Calculated properties

orthorhombic Zn2MgTeSe2(310) (space group Cmc2_1) by r2SCAN+rVV10 -> specific surface energy 0.48 J/m²